Ba2CN2O [R-3m] (on the lattice of Sr2CN2O) was studied in hybrid DFT (HSE06), where its average nearest-neighbor distance equals 1.910 Å and its mean distance d_avg of the 6 nearest atoms from the Ba site equals 2.616 Å.
Within DFT (PBEsol), TaPd2 [Cmcm] (+1.6% biaxial strain in the (001) plane, other dimensions held) is found to have an average nearest-neighbor distance of 2.721 Å, a smallest first-neighbour distance of tantalum of 2.721 Å and a maximum first-shell bond length around tantalum of 2.867 Å.
Within DFT (r2SCAN), MgSe3Zn2 [Cmc21] (on the lattice of MgZn2S3) is found to have an average nearest-neighbor distance of 2.358 Å and a mean distance d_avg of the 4 nearest atoms from the Se site of 2.375 Å.
ordered Sc0.5In0.25Ga0.25N [R3m] (+2.4% uniaxial strain along [0001], other dimensions held) was studied in DFT (PBEsol), where its average nearest-neighbor distance equals 2.225 Å, its smallest first-neighbour distance of nitrogen equals 2.182 Å and its maximum first-shell bond length around nitrogen equals 2.325 Å.
Within DFT (r2SCAN), PtZr3 [Pm-3n] (on the lattice of Ti3Pt) is found to have an average nearest-neighbor distance of 2.585 Å and a mean distance d_avg of the 14 nearest atoms from the Zr site of 2.918 Å.
Within DFT (r2SCAN), TiSi3C4 [Amm2] (+2.25% uniaxial strain along [010], other dimensions held) is found to have an average nearest-neighbor distance of 1.918 Å, a smallest first-neighbour distance of silicon of 1.901 Å and a maximum first-shell bond length around silicon of 1.966 Å.
Within hybrid DFT (HSE06), Ba3OSe2 [P-3m1] (on the lattice of Ba3OS2) is found to have an average nearest-neighbor distance of 3.006 Å and a mean distance d_avg of the 6 nearest atoms from the Se site of 3.172 Å.
Ca3Pd2 [Immm] (on the lattice of Ca3Ag2) was studied in DFT (PBEsol), where its average nearest-neighbor distance equals 2.985 Å and its mean distance d_avg of the 9 nearest atoms from the Pd site equals 3.162 Å.
Within hybrid DFT (HSE06), ordered Mg0.5Cd0.5SiP2 [I-4] (+2.4% biaxial strain in the (001) plane, other dimensions held) is found to have an average nearest-neighbor distance of 2.363 Å, a smallest first-neighbour distance of phosphorus of 2.281 Å and a maximum first-shell bond length around phosphorus of 2.628 Å.
Within rVV10, BrCdSb [P21/m] (on the lattice of CdSbI) is found to have an average nearest-neighbor distance of 2.780 Å and a mean distance d_avg of the 2 nearest atoms from the Br site of 2.729 Å.
Within DFT (PBEsol), Au3CuCl4 [I-42m] (on the lattice of Ag3CuCl4) is found to have an average nearest-neighbor distance of 2.382 Å and a mean distance d_avg of the 4 nearest atoms from the Au site of 2.555 Å.
SiTa2 [I4/mcm] (+2.4% biaxial strain in the (110) plane, other dimensions held) was studied in DFT (r2SCAN), where its average nearest-neighbor distance equals 2.640 Å, its smallest first-neighbour distance of tantalum equals 2.652 Å and its maximum first-shell bond length around tantalum equals 3.339 Å.
Within DFT (PBEsol), ordered In0.75Al0.25P [I-42m] (on the lattice of In3AlAs4) is found to have an average nearest-neighbor distance of 2.528 Å and a mean distance d_avg of the 4 nearest atoms from the P site of 2.592 Å.
NiPd4 [Immm] (on the lattice of Rh4Ni) was studied in DFT (r2SCAN), where its average nearest-neighbor distance equals 2.581 Å and its mean distance d_avg of the 12 nearest atoms from the Pd site equals 2.655 Å.
ordered Mg0.25Zn0.75S0.5Se0.5 [R3m] (+1% uniaxial strain along [0001], other dimensions held) was studied in DFT (r2SCAN), where its average nearest-neighbor distance equals 2.411 Å, its smallest first-neighbour distance of sulfur equals 2.344 Å and its maximum first-shell bond length around sulfur equals 2.469 Å.
Within DFT (r2SCAN), RbLiZrF6 [P312] (on the lattice of CsLiZrF6) is found to have an average nearest-neighbor distance of 2.132 Å and a mean distance d_avg of the 6 nearest atoms from the Rb site of 2.970 Å.
Within DFT (r2SCAN), CaP2Zn2 [P-3m1] (+4.5% uniaxial strain along [11-20], other dimensions held) is found to have an average nearest-neighbor distance of 2.534 Å, a smallest first-neighbour distance of zinc of 2.434 Å and a maximum first-shell bond length around zinc of 2.514 Å.
PbMoF6 [R-3] was studied in DFT (PBEsol), where its average nearest-neighbor distance equals 2.017 Å and its mean distance d_avg of the 6 nearest atoms from the Pb site equals 2.447 Å.
AsGa2InSb2 [P3m1] (-3.6% biaxial strain in the (0001) plane, other dimensions held) was studied in DFT (r2SCAN), where its average nearest-neighbor distance equals 2.565 Å, its smallest first-neighbour distance of arsenic equals 2.516 Å and its maximum first-shell bond length around arsenic equals 2.599 Å.
Within r²SCAN+D3(BJ), CrIrSe [Cmcm] (on the lattice of CrIrTe) is found to have an average nearest-neighbor distance of 2.449 Å and a mean distance d_avg of the 4 nearest atoms from the Se site of 2.552 Å.
Within r²SCAN+D3(BJ), Bi2Se6Sr3 [R-3m] (-1.5% uniaxial strain along [1-100], other dimensions held) is found to have an average nearest-neighbor distance of 2.985 Å, a smallest first-neighbour distance of strontium of 3.055 Å and a maximum first-shell bond length around strontium of 3.080 Å.
H2HfSe [R3m] (-2.25% biaxial strain in the (0001) plane, other dimensions held) was studied in hybrid DFT (HSE06), where its average nearest-neighbor distance equals 2.139 Å, its smallest first-neighbour distance of selenium equals 2.572 Å and its maximum first-shell bond length around selenium equals 3.139 Å.
Within r²SCAN+D3(BJ), Ag2Ga2S3Te [P3m1] (on the lattice of In2Ga2S3Te) is found to have an average nearest-neighbor distance of 2.398 Å and a mean distance d_avg of the 4 nearest atoms from the Ag site of 2.353 Å.
AlNaO2 [I-42d] (on the lattice of NaGaO2) was studied in DFT (r2SCAN), where its average nearest-neighbor distance equals 1.943 Å and its mean distance d_avg of the 4 nearest atoms from the Al site equals 1.778 Å.
GeHgS2 [P-3m1] (on the lattice of SnHgS2) was studied in DFT (r2SCAN), where its average nearest-neighbor distance equals 2.783 Å and its mean distance d_avg of the 6 nearest atoms from the Ge site equals 2.492 Å.
Pd2AgSn [P4/mmm] (on the lattice of Au2AgSn) was studied in DFT (r2SCAN), where its average nearest-neighbor distance equals 2.858 Å and its mean distance d_avg of the 10 nearest atoms from the Pd site equals 2.950 Å.
Within DFT (PBEsol), AlMnPdRu [F-43m] (on the lattice of MnRuNiAl) is found to have an average nearest-neighbor distance of 2.526 Å and a mean distance d_avg of the 8 nearest atoms from the Pd site of 2.526 Å.
Within DFT (r2SCAN), AuCuMgPd [Pmmm] (on the lattice of MgPtPdAu) is found to have an average nearest-neighbor distance of 2.801 Å and a mean distance d_avg of the 12 nearest atoms from the Cu site of 2.816 Å.
MgTi2Zn [P4mm] (on the lattice of MgSc2Zn) was studied in DFT (r2SCAN), where its average nearest-neighbor distance equals 2.913 Å and its avg. 1NN shell distance (Ti site) equals 3.117 Å.
TiV2CN2 [P3m1] (on the lattice of TiW2CN2) was studied in DFT (r2SCAN), where its average nearest-neighbor distance equals 2.140 Å and its mean distance d_avg of the 6 nearest atoms from the V site equals 2.143 Å.
Within DFT (r2SCAN), AgAuPd2Sn [P3m1] (on the lattice of Pd2AuInSn) is found to have an average nearest-neighbor distance of 2.716 Å and a mean distance d_avg of the 8 nearest atoms from the Ag site of 2.892 Å.
ordered Sr0.5Ca0.5ZrO3 [Imm2] (on the lattice of SrCaTi2O6) was studied in hybrid DFT (HSE06), where its average nearest-neighbor distance equals 2.041 Å and its mean distance d_avg of the 6 nearest atoms from the Zr site equals 2.003 Å.